| Crystal | System | Functional | Remark | Result |
|---|---|---|---|---|
| P42/nmc tetragonal Hf₀.₇₅Zr₀.₂₅O₂, Ba on 6.25% of cation sites, compensating O vacancies on 3.12% of O sites | stress-free, one quasi-random Hf23Zr7Ba2O62 cell | r2SCAN+rVV10 | the tetragonal cell is distorted, and is tetragonal only on average | effective CN of Ba 7.4; average length of bonds to Ba 2.609 angstrom; effective CN of Hf 6.7; average length of bonds to Hf 2.137 angstrom; effective CN of Zr 6.5; average length of bonds to Zr 2.138 angstrom |
| polar Pca2₁ Hf₀.₅Zr₀.₅O₂ containing Ba on 3.12% of cation sites together with compensating O-site vacancies on 1.56% of O sites | clamped to the polar phase's (111) plane at +3% biaxial strain, in its own lowest orientation, one quasi-random Zr16Hf15BaO63 cell | r2SCAN+rVV10 | - | effective CN of Ba 7.1; average length of bonds to Ba 2.617 angstrom; effective CN of Hf 6.4; average length of bonds to Hf 2.137 angstrom; effective CN of Zr 6.3; average length of bonds to Zr 2.149 angstrom |
| perovskite BaTiO₃ with 2 Ba replaced by Pb in a supercell of 8 formula units | one quasi-random cell, stress-free, space group Cm | r2SCAN+rVV10 | not checked against measurements | effective coordination number (ECN) of barium 11.8; greatest distance of any Ba atom from its ideal site 0.12 angstrom; mean Ti–X distance (X = bonded atom) 1.948 angstrom; shortest Ti–ligand distance 1.826 angstrom; effective coordination number (ECN) of titanium 5.2; greatest distance of any Ti atom from its ideal site 0.21 angstrom |
| antipolar Pbca phase of HfO₂ with Ba and W substituted on 3.12% and 3.12% of the cation sites, respectively | stress-free, one quasi-random Hf30BaWO64 cell | r2SCAN+rVV10 | - | effective CN of Ba 7.0; average length of bonds to Ba 2.496 angstrom; effective CN of Hf 6.7; average length of bonds to Hf 2.134 angstrom; effective CN of W 6.5; average length of bonds to W 1.979 angstrom |
| Ba/Hf co-doped CaTiO₃ perovskite (6 Ba replacing Ca and 6 Hf replacing Ti per 8 f.u.) | one quasi-random cell, stress-free, space group P1 | r2SCAN+rVV10 | not checked against measurements | effective coordination number (ECN) of barium 11.0; greatest distance of any Ba atom from its ideal site 0.14 angstrom; mean Hf–X distance (X = bonded atom) 2.076 angstrom; shortest Hf–ligand distance 2.023 angstrom; effective coordination number (ECN) of hafnium 6; greatest distance of any Hf atom from its ideal site 0.08 angstrom |